{"formula": "ZrHf2S4Se2", "sg": "P3m1", "case": "-1% biaxial strain in the (0001) plane", "xc": "PBE+D3(BJ)", "remark": "doubtful: the gap is so narrow that the bands may be inverted", "electron effective mass [electron masses]": 0.46}
{"formula": "GeBi2S2Te2", "case": "sheet, +3.2% uniaxial strain in its plane, at right angles to a shortest lattice vector, other dimensions held", "xc": "HSE06", "calculated smallest direct gap [eV]": 1.474}
{"formula": "orthorhombic Ru2WVO8", "sg": "Cmmm, #65", "xc": "SevenNet-l3i5 (machine-learned potential)", "remark": "without LO-TO splitting", "highest zone-center phonon [cm⁻¹]": 757}
{"formula": "wurtzite zinc(II) oxide", "xc": "r2SCAN+rVV10", "shear modulus (Hill average) [GPa]": 40.16, "Young's modulus (Hill average) [GPa]": 110.9, "energy relative to the zinc blende structure [meV/atom]": -8.58, "Poisson's ratio (Hill average)": 0.380, "longitudinal speed of sound in a polycrystal [km/s]": 5.998, "measured": "shear modulus = 43 GPa (wurtzite, Voigt average from measured single-crystal stiffnesses), Young's modulus = 120 GPa (303 K), Poisson's ratio = 0.34, longitudinal speed of sound = 6.4 km/s (zincite)"}
{"formula": "Ba3Ti2PbO9", "sg": "Amm2", "xc": "HSEsol", "calculated smallest direct gap [eV]": 2.811}
{"formula": "orthorhombic TiTaO4", "sg": "Pmn21, #31", "case": "biaxial ε∥ = +1%, (100) plane", "xc": "PBE", "volume [Å³ per atom]": 11.6}
{"formula": "In", "sg": "I41/amd", "xc": "rev-vdW-DF2", "density of states within about 0.2 eV of the Fermi level [states/eV per atom]": 0.569}
{"formula": "tetragonal Cd2InAsO2", "sg": "I4/mmm, #139", "xc": "MACE-MPA-0 (machine-learned potential)", "elastic constant C11 [GPa]": -435.5, "elastic constant C12 [GPa]": 657.3, "elastic constant C13 [GPa]": 73.10, "elastic constant C33 [GPa]": 127.9, "elastic constant C44 [GPa]": 2.79}